Computed values

| Crystal | Theory | Remark | Formation energy of the defect [eV] |
|---|---|---|---|
| threefold vacancy beside Sr in HfO2 at Δμ(O) = −3 eV | r²SCAN (Freysoldt) | Fermi level 2 eV below the conduction edge | 2.82 |